Simulation summary

According to DFT (r2SCAN), a silver-on-palladium substitution in PdNb₂ [P4/nmm, No. 129] (on 1 of 8 sublattice sites) has a density of states within about 0.4 eV of the Fermi level of 0.789 states/eV per atom.

According to DFT (r2SCAN), the neutral niobium vacancy (site 5 of 5) in ordered Ta₀.₁₂₅Nb₀.₈₇₅As₀.₁₂₅P₀.₈₇₅ [P2, No. 3] (calculated in a cell of 32 atoms) has a mean outward shift of the defect site's first shell of neighbours of 0.001 Å and a largest shift of a host atom of 0.051 Å.

At the SevenNet-0 (machine-learned potential) level, the neutral zirconium vacancy (site 2 of 2) in ordered Hf₀.₆Zr₀.₄Se₁.₂Te₀.₈ [P3m1, No. 156] (supercell size: 45 atoms, reference: pure elements) (remark: doubtful: it includes the strain energy of another functional's geometry) shows a defect formation energy of 3.85 eV.

According to DFT-LDA, an ordered LiBr₀.₅I₀.₅(110) slab [I-42d, No. 122] (10.7 Å thin film) (remark: doubtful: it includes the strain energy of another functional's geometry) has a surface energy of 0.22 J/m².